compound  space group  case  functional  remark  specific surface energy [J/m^2]
(100)-oriented orthorhombic Na2S·5H2O surface  No. 63  -  r²SCAN+rVV10  -  0.42
(011)-oriented orthorhombic Ag2 Ba1 O4 Si1 surface  No. 23  -  r²SCAN  -  0.69
(111)-oriented tetragonal ordered TaCoGe0.5Si0.5 surface  No. 122  without spin polarization  r²SCAN  may be polar  2.90
(10-11)-oriented trigonal Au5 Bi6 Re1 Sb6 surface  No. 147  -  r²SCAN  -  0.45
(10-10)-oriented trigonal H1 Li17 N6 surface  No. 157  -  r²SCAN  -  0.81
(110)-oriented tetragonal Cs2 F2 I4 Nb1 surface  No. 139  -  r²SCAN+rVV10  perhaps lowered by a distortion  0.19
LiMgGaP2  Fdd2  (010) surface  r²SCAN  -  0.73
(110)-oriented orthorhombic Mo1 O5 Si1 surface  No. 19  -  r²SCAN+U+rVV10  -  0.87
(130)-oriented orthorhombic Cs1 Cu1 Se4 Y2 surface  No. 63  -  r²SCAN+rVV10  -  0.51
(001)-oriented monoclinic O3 Pd1 Se1 surface  No. 11  -  r²SCAN+rVV10  -  0.22
(001)-oriented monoclinic Os1 Pt7 Ru8 Sc15 Si1 surface  No. 8  -  PBEsol  -  1.91
(10-1)-oriented monoclinic ordered LiSrSb0.75As0.25 surface  No. 6  -  r²SCAN+rVV10  -  0.82
(021)-oriented orthorhombic Cs2 Se5 Th2 surface  No. 36  -  r²SCAN+rVV10  -  0.50
(110)-oriented pyrochlore Pb2Ta2O7 surface  -  -  r²SCAN+rVV10  perhaps lowered by a distortion  1.06
(213)-oriented tetragonal O4 Rb2 Si1 Zn1 surface  No. 82  -  r²SCAN+rVV10  -  0.87
(111)-oriented orthorhombic Ni4 Sc1 Si1 surface  No. 65  without spin polarization  PBEsol  -  2.36
(001)-oriented tetragonal Ba1 Ir2 P2 surface  No. 139  alternative slab cut  r²SCAN+rVV10  -  1.00
(001)-oriented monoclinic S1 Ta6 surface  No. 15  -  r²SCAN  -  1.91
AsSBr  P21/c  (10-3) surface  r²SCAN+rVV10  -  0.18
(001)-oriented tetragonal Ca1 Co2 Si2 surface  No. 139  alternative termination, non-spin-polarized  r²SCAN  -  1.44
(10-2)-oriented monoclinic Bi1 La1 Li1 Lu1 O6 surface  No. 4  -  r²SCAN  -  1.02
BaSrCaH4Cl2  I4mm  (103) surface  r²SCAN  -  0.42
(105)-oriented tetragonal Al2 Fe2 Rh1 surface  No. 139  -  r²SCAN  -  2.12
(10-14)-oriented rhombohedral Ca1 Hf3 O7 surface  No. 166  -  r²SCAN  -  0.89
(010)-oriented orthorhombic Cu2 Se3 Si1 surface  No. 36  -  r²SCAN+rVV10  -  0.43
BaScSi3  P6/mmm  (21-30) surface  r²SCAN+rVV10  perhaps lowered by a distortion  0.78
(0001)-oriented LiNbO3-type ZnSnO3 surface  -  -  r²SCAN  may be polar  1.56
orthorhombic TiNiSi  Pnma  (210) surface, no spin  r²SCAN  -  2.25
Na2O2  P-62m  (21-32) surface  r²SCAN+rVV10  may be polar  0.89
K4RuSb3F24  Pmmm  (102) surface  r²SCAN  -  0.16
(021)-oriented orthorhombic As3 Co1 Fe2 Ta2 Ti1 surface  No. 44  without spin polarization  r²SCAN  may be polar  2.41
(20-1)-oriented monoclinic Cu1 Mn1 S2 surface  No. 8  -  r²SCAN  -  0.47